Calculated properties

r²SCAN+rVV10 on r²SCAN geometries predicts that a single interstitial Co atom in a-Na2Si2O5 (charge 0, mean over cells' lowest sites) (remark: not checked against measurements; a learned potential made the glass) has a formation energy in the Co-rich limit (bulk Co reference) of 2.73 eV and an E_sol vs. isolated Co atom of -2.16 eV.
HSE gives a Zr–La defect pair (Zr_{Hf}–La_{Hf}) in monoclinic HfO2 (charge 0, spin 1/2, about C1 symmetry, nucleus: Zr with 7 O at 1.97 to 2.27 Å, part of the defect, 3.89 Å from the atom with the most spin) (remark: the isotropic part is numerically unsure by about 3 MHz; the isotropic part lacks core polarization) an a_iso(⁹¹Zr) of 0.14 MHz.
rev-vdW-DF2//r²SCAN+rVV10 gives CO on C(111):H (diamond, one H per topmost C) (coverage 1.14 per nm², intact) (remark: not checked against measurements) an electronic adsorption energy ΔE_ads, exothermic negative of -0.08 eV.
LAK on r²SCAN geometries predicts that F-43m AlP with [Zn_Al] = 1.5×10²¹ cm⁻³ (6.25% of Al sites) (periodic array of neutral dopants, at the undoped r2SCAN lattice, no spin-orbit coupling) (remark: the same calculation in HSE06 missed its lab check; the mass is rough, as the band is strongly mixed) has an optical (conductivity) effective mass of holes of 0.697 m_0 and an unscreened free-carrier plasma energy of 1.73 eV.
HSE predicts that a vacancy–Hf defect pair (V_{O}–Hf_{Al}) in alpha-Al2O3 [R-3c, #167] (charge -1, spin 1, about C1 symmetry, nucleus: O with 4 Al at 1.82 to 2.07 Å, 3.05 Å from the atom with the most spin) (remark: the ground state is unsure) has a net p-electron spin within the atom's projector augmented-wave sphere of 0.033 electrons.
LAK on r²SCAN geometries gives an In atom (with a share of the trapped electrons; neighbours O at 2.12, 2.13, 2.25, 2.28 and 2.37 Å; nearest metal In at 2.80 Å; 2.38 Å from the defect) at an O vacancy with one H 3.0 Å away (charge -1; as H on metal; the missing O was bonded to 2 In and 1 Zn; the metals nearest to the vacant site are In at 1.4 Å, In at 2.4 Å, Zn at 2.6 Å, Ga at 3.1 Å and In at 3.7 Å) in amorphous InGaZnO4 of low density (4.75 g/cm³) (remark: such values missed their lab check, which had only other elements; a learned potential made the glass; metals trap two of the electrons, and in HSE06 such forms are almost never as stable as charge +1) a ¹¹⁵In nuclear quadrupole coupling constant (C_Q) of 212 MHz and a quadrupolar asymmetry parameter ηQ of 0.59.
GGA-PBEsol gives randomly distributed substitutional Co on Ni sites in NiSi2 [Fm-3m, #225] (12.1 per 100 lattice sites, or 36% of the Ni sites) a ρ_calc of 5.01 g/cm3 and a ΔV/V0 vs. the defect-free crystal with equal site count (uncertainty ≥ 0.5 percentage points) of -2.8 %.
GGA-PBEsol gives polar orthorhombic (Pca21) Hf0.25Zr0.75O2 with Ga on 6.25% of the cation sites and compensating vacancies on 1.56% of the O sites (stress-free, one quasi-random Zr23Hf7Ga2O63 cell) (remark: not checked against measurements) an average high-frequency dielectric constant ε∞ of 5.36.
LAK on r²SCAN geometries gives an H atom (of a hydroxyl; nearest O at 0.974 and 1.92 Å; its O has Ga at 1.99 Å (which has 5 O), Zn at 2.09 Å (5 O)) at interstitial H (charge -1; as a hydroxyl; nearest metals Ga at 2.5 Å, Ga at 2.5 Å, Ga at 2.5 Å, Zn at 2.6 Å and Ga at 3.2 Å) in non-crystalline Ga-Zn oxide of metal composition Ga:Zn = 5:1 (remark: such values missed their lab check, which had only other elements; a learned potential made the glass; metals trap two of the electrons) a ²H QCC (C_Q) of 0.265 MHz and a quadrupolar asymmetry parameter ηQ of 0.02.
RPBE ΔSCF on r²SCAN+rVV10 geometries predicts that a surface Ta atom (bonded to 10 Ta, and to Cl of the adsorbate; 0.1 Å above the adsorbate-free surface's top heavy atom; one of 4 alike) beside reacted BCl3 (split into BCl (on Ta) and 2 × Cl (on Ta)) on clean Ta(110) (coverage 0.81 per nm²) (remark: its lab check passed, but had no case like this; other products may be lower) has a BE(Ta 4f7/2) relative to the Fermi edge with single-line experimental calibration of 22.03 eV and a Ta 4f7/2 CLS relative to the substrate component of 0.46 eV.
transition-state theory on HSE06-D3(BJ)//r²SCAN+rVV10 with a ωB97M-V cluster correction gives the etch step (*GeH)(*Si)2Si(OH) + H2O(g) + H2O(g) → (*GeH)(*Si)Si(OH)2 + *SiH + H2O(g) (H2O breaking the Si-Si back bond, with a second H2O as the proton's relay) on (100)-oriented Si0.5Ge0.5 with a 2×1 surface whose dimer atoms each carry one H (at the Si that starts bonded to O at 1.66, Si at 2.35, Si at 2.36 and Ge at 2.47 Å, whose 2.36 Å bond breaks, 1.22 nm² cell) (remark: r2SCAN+rVV10 missed its lab check on barriers; one random arrangement of the alloy) a log10 of the forward rate constant (s⁻¹) at 25 °C, starting from the adsorbed reactant of -15.2, a log10 of the forward rate constant (s⁻¹) at 250 °C, starting from the adsorbed reactant of -4.1 and a log10 of the forward rate constant (s⁻¹) at 600 °C, starting from the adsorbed reactant of 1.8.
LC-ωPBE-D3(BJ)/SMD//B3LYP-D4 with no outer waters gives the aqueous conversion of [Zr(C9H6NO)(OH)3(H2O)] (distorted octahedral, singlet, ligand bound by 1 phenolic O and 1 ring N) to [Zr(C9H7NO)(OH)4(H2O)] (octahedral, singlet, ligand bound by 1 phenolic O, protonated at ring N) (balanced by liquid water; ligand, in any protonation state: 8-hydroxyquinolinate) (remark: not checked against measurements) a Gibbs energy change under standard-state conditions at 25 °C of 32.0 kJ/mol.